With GGA-PBEsol, we obtain for the band of the O-H stretch of weakly hydrogen-bonded OH bonded to Si (3 modes per cell) at the reacting site before the step Mg-O-H* + HfCl4 → Mg-O-HfCl3* + HCl (earlier: MgCp2 binds at O-H and loses Cp as CpH, then H2O replaces the grafted group's Cp with OH, releasing CpH) on α-cristobalite SiO2(101) with a single-silanol density of 4.9 nm⁻² (computational cell 1.6 nm² in area) (remark: other bonds also changed, which the equation doesn't show) a ⟨d⟩ of the stretching bonds of 0.986 Å.